DFT results

When adsorbed CH2CHCCH on Al/Co-terminated CoAl(110) is calculated with detailed balance with unit sticking on rev-vdW-DF2 (remark: this method missed its lab check on binding energies), the log10 of the desorption rate constant in s⁻¹ (200 °C) is -13.9, the log10 of the desorption rate constant in s⁻¹ (300 °C) is -8.0 and the log10 of the desorption rate constant in s⁻¹ (400 °C) is -4.0.
We ran RPBE-D3//r2SCAN+rVV10 on SiH2Cl2 adsorbed on the clean InP(110) surface (intact molecule, surface coverage 0.68 nm^-2) (remark: the same calculation in r2SCAN+rVV10 missed its lab check; at best metastable, as a reacted form is lower in r2SCAN+rVV10) and found that its adsorption energy (negative if bound) is -0.54 eV.
When gaseous OsS3 (name: osmium trisulfide) is calculated with CCSD(T)//ωB97X-D3(BJ) (remark: not checked against measurements), the vertical ionization energy is 9.63 eV, the adiabatic ionization energy is 9.36 eV, the vertical electron affinity is 2.34 eV, the adiabatic electron affinity is 2.56 eV and the anion vertical detachment energy is 2.54 eV.
When a C atom (bonded to O and Ru, and to 2 Mo of the surface) of intact adsorbed tricarbonyl(1,3-cyclohexadiene)ruthenium on Mo(110)-(2×1) with 0.5 ML of O in threefold hollow sites (0.89 nm⁻² coverage) is calculated with r2SCAN ΔSCF on r2SCAN+rVV10 geometries (remark: not checked against measurements; at best metastable, as a reacted form is lower), the core-level C 1s binding-energy shift (relative to C bonded to O and Ru in gaseous Ru(chd)(CO)3, after adding the adsorbate-free surface's work function) is -2.60 eV, the initial-state part of the C 1s shift (relative to C bonded to O and Ru in gaseous Ru(chd)(CO)3, after adding the adsorbate-free surface's work function) is 0.70 eV and the final-state (screening) part of the C 1s shift (relative to C bonded to O and Ru in gaseous Ru(chd)(CO)3, after adding the adsorbate-free surface's work function) is -3.30 eV.